Task: estimate the r²SCAN+rVV10 result for Cs3Pm2AcTe6 (C2/m, monoclinic).
Answer: atomic volume 42 Å^3/atom

Q: What does r²SCAN+rVV10 give for Cs3Te2S (P-62m, hexagonal)?
A: The per-atom electron population of the occupied Cs(5p) states is 6.0, the Cs 5p-band center vs. VBM (occupied states) is -8.60 eV, the per-atom electron population of the occupied Te(5s) states is 1.8, the Te 5s-band center vs. VBM (occupied states) is -10.09 eV, the per-atom electron population of the occupied Te(5p) states is 4.8 and the Te 5p-band center vs. VBM (occupied states) is -1.38 eV.

Q: What does DFT-r2SCAN give for TlEr2Cu3S5 (Cmcm, orthorhombic)?
A: The per-atom electron population of the occupied S(3p) states is 4.8 and the S 3p-band center vs. VBM (occupied states) is -3.53 eV.

Q: What does DFT-r2SCAN give for Li6RuN4 (P42/nmc)?
A: The shortest Ru–N distance is 1.87 Å and the shortest Li–N distance is 1.99 Å.

Q: What does r²SCAN + spin-orbit coupling give for FrLiPo (P4/nmm, tetragonal)?
A: The SOC-corrected r2SCAN band gap is 1.06 eV.

Q: What does r²SCAN+rVV10 give for NaB6C6N12H30I (R-3)?
A: The convex hull distance ΔE_hull is 295 meV per atom, the cohesive energy per atom is 4.11 eV/atom, the D_calc is 1.45 g/cm³ and the E_form (SOC) is -0.284 eV/atom.

Task: estimate the DFT-HSE06 result for La5Bi4As (I4/mmm, tetragonal).
Answer: theoretical band-gap energy 0.0 eV

Q: What does DFT-r2SCAN give for LaGa2Si2 (P-3m1)?
A: The theoretical band-gap energy is 0.0 eV.

Q: What does DFT-r2SCAN give for Ag5Sn (C2, monoclinic)?
A: The atomic volume is 18 Å^3/atom.

Q: What does DFT-r2SCAN give for Mg5Pd2AuIn2 (P4/mbm, tetragonal)?
A: The Vzz at the Pd nucleus is -4.87 ×10²¹ V/m², the EFG asymmetry parameter η at the Pd site is 0.86, the Pd NQCC (absolute value) is 77.7 MHz, the highest Pd NQR frequency is 21.0 MHz, the Vzz at the In nucleus is 4.97 ×10²¹ V/m² and the EFG asymmetry parameter η at the In site is 0.66.

Q: What does r²SCAN+U give for BaCa2CuF8 (P-1, triclinic)?
A: The magnetization M is 0.0 μB/atom.

Task: estimate the DFT-r2SCAN result for Th3Au4 (R-3, rhombohedral).
Answer: shear elastic modulus 20.6 GPa, modulus of elasticity in tension 58.1 GPa, ν 0.41, D_calc 14.3 g/cm³, hydrostatic bulk modulus 108 GPa and AU 0.26